Q: What does HSE06 ΔSCF on r2SCAN+rVV10 geometries give for a Cl atom (bonded to Al) of intact adsorbed AlCl3 on TiO$_2$(101) (anatase, clean surface) (adsorbate coverage of 0.86 per nm²) (remark: not checked against measurements)?
A: The core-level Cl 2p3/2 binding-energy shift (relative to Cl bonded to Al in gaseous AlCl3) is -2.16 eV.

Q: What does r2SCAN ΔSCF on r2SCAN+rVV10 geometries give for a Cl atom (bonded to Ta, and to 2 Rh of the surface; one of 2 alike) of intact adsorbed TaCl5 on pristine rhodium (111) substrate (adsorbate coverage of 1.01 per nm²) (remark: not checked against measurements)?
A: The core-level Cl 2p3/2 binding-energy shift (relative to Cl bonded to Ta in gaseous TaCl5, a mean over 5 such atoms, after adding the adsorbate-free surface's work function) is -2.12 eV, the initial-state part of the Cl 2p3/2 shift (relative to Cl bonded to Ta in gaseous TaCl5, a mean over 5 such atoms, after adding the adsorbate-free surface's work function) is 0.64 eV and the final-state (screening) part of the Cl 2p3/2 shift (relative to Cl bonded to Ta in gaseous TaCl5, a mean over 5 such atoms, after adding the adsorbate-free surface's work function) is -2.76 eV.

Q: What does r2SCAN ΔSCF on r2SCAN+rVV10 geometries give for a Cl atom (bonded to Al, and to 2 Hf of the surface; Cl-Al 2.26 Å, Cl-surface Hf 2.63 to 3.06 Å) of intact adsorbed AlCl3 on pristine (001) facet of m-HfO$_2$ (adsorbate coverage of 0.95 per nm²) (remark: not checked against measurements; the surface is metastable, as it has a lower form; at best metastable, as a reacted form is lower)?
A: The core-level Cl 2p3/2 binding-energy shift (relative to Cl bonded to Al in gaseous AlCl3) is -1.96 eV, the initial-state part of the Cl 2p3/2 shift (relative to Cl bonded to Al in gaseous AlCl3) is -0.33 eV and the final-state (screening) part of the Cl 2p3/2 shift (relative to Cl bonded to Al in gaseous AlCl3) is -1.63 eV.